Computed values

RbLuZnO3 (Cmcm) | DFT (r2SCAN) | atomic volume 16.5 Å³ per atom
Fe2RhGa (F-43m) | DFT (r2SCAN) | atomic volume 12.8 Å³ per atom
Hf4RhCu (P4/mmm) | DFT (r2SCAN) | atomic volume 18.6 Å³ per atom
C26H30N4O9 (C2) | r2SCAN+rVV10 | atomic volume 9.0 Å³ per atom
Zr6AuIn (Pm-3) | DFT (r2SCAN) | atomic volume 21.6 Å³ per atom
La7Sn (Fm-3m) | DFT (r2SCAN) | atomic volume 33.9 Å³ per atom
Ca3Pd2As3 (Cmcm) | DFT (r2SCAN) | atomic volume 21.8 Å³ per atom
Zr6PdGe2 (P-62m) | DFT (r2SCAN) | atomic volume 20.4 Å³ per atom